Calculated properties

crystal & space group & functional & result \\
\hline
WC-type ZrTe & - & derived from r²SCAN and from the RPA on formation and cohesion (on PBE's orbitals) & correction by the RPA to the formation energy -0.03 eV per atom \\
La2YbO4 & R-3m & PBE & energy of formation -3.1 eV/atom \\
trigonal calcium beryllium arsenide (CaBe2As2) & P-3m1, No. 164 & HSE06 & computed least direct gap 2.10 eV \\
trigonal Pb2(BO3)Br & P321, No. 150 & r²SCAN+rVV10 & bulk modulus 36 GPa \\